Q: What does DFT-PBEsol give for the trigonal WTaN$_2$(11$\bar{2}$0) surface [No. 156] (4.5 Å thick film) (remark: doubtful: the cells may differ in a second way, such as a distortion that only some of them made, so their differences needn't come from the stated change)?
A: The calculated band gap is 0.0 eV.

Q: What does r2SCAN+SOC give for the (110) surface of DyS [Fm-3m] (3.9 Å film) (remark: not the ground state)?
A: The density of states within about 0.2 eV of the Fermi level is 1.987 states/eV per atom, the largest spin moment on one atom is 4.293 μB and the largest orbital moment on one atom, in size is 0.869 μB.

Task: estimate the hybrid DFT (HSE06) result for monoclinic SnMg$_3$SrN$_4$ [No. 8].
Answer: calculated band gap 2.0 eV

Task: estimate the DFT (r2SCAN) result for a substitutional ruthenium impurity at the cobalt site (next to 8 Co and 4 Fe) in tetragonal Ni$_2$Co$_2$Fe [No. 107] (1 out of 18).
Answer: substitution energy 0.7 eV